GGA-PBEsol run on Ta6CN2 (P312) finished: density of states within about 0.4 eV of the Fermi level = 0.308 states/eV per atom
r²SCAN run on Al2GeSiO7 (Cm), Fe substituting for Si, 1 in 4 finished: net spin moment of the cell = 4 μB, largest spin moment on one atom = 2.834 μB
PBE+D3(BJ) run on 1T-hafnium(IV) selenide, ultrathin sheet, 5-layer-thick film finished: cleavage energy = 0.5 J/m²
r²SCAN run on TaNbW12 (Cmmm) finished: energy of mixing from NbW6 and TaW6 in the Fmmm structure = 0.041 meV/atom
GGA-PBE run on SnGe2 (P3m1) finished: density of states within about 0.4 eV of the Fermi level = 0.095 states/eV per atom
GGA-PBEsol run on intermetallic Cu3Ni, film with its surfaces parallel to the (111) planes, around 8 angstroms thick, outermost copper swapped out for platinum finished: spin polarisation near the Fermi level = -23.40 %, largest spin moment on one atom = 0.243 μB
PBE+D4 run on BiSbTe3 (P2/m), sheet, 2 layers finished: cleavage energy = 0.4 J/m²
GGA-PBE run on As2Se3, sheet finished: lattice constant a = 4.496 Å, lattice constant b = 12.08 Å, mean distance to the nearest neighbour = 2.422 Å, height between the outermost atoms = 2.914 Å, mean distance from Se to its 2 nearest neighbours = 2.445 Å
GGA-PBEsol run on α-elemental tin (Fd-3m), gallium at a substitutional site (Ga_Sn), 1-in-32 replacement (remark: doubtful) finished: substitution energy = -0.1 eV
GGA-PBE run on NaMnAs (P4/nmm), neutral As vacancy, 24-atom cell, from the pure elements finished: formation energy = 3.3 eV
GGA-PBE run on SiGe (Amm2), neutral Ge vacancy (next to 2 Ge and 2 Si), under -1.2% of biaxial strain in the (100) plane ({110} on the underlying cubic axes), 32-atom cell, Ge-rich finished: formation energy = 2.8 eV
PBE+D3(BJ) run on indium gallium aluminum arsenide InGaAlAs3 (P3m1), neutral vacancy on the arsenic sublattice (V_As) (next to 3 Al and 1 In), 24-atom simulation cell (remark: doubtful: the moment doesn't fit the electron count, so bands are partly filled on this k-mesh) finished: net spin moment of the cell = 0.778 μB, largest spin moment on one atom = 0.141 μB